First-principles data

When a near-interface oxygen vacancy in the a-HfO2/a-In2O3 stack with 2 La substituted for 2 Hf next to the vacancy (2.0 Å into the amorphous HfO2 from interface 1) is calculated with HISS (remark: one site in one model; shallow levels aren't counted), the thermodynamically stable charge state for all Fermi levels in the gap of amorphous In2O3 is 0.00 e.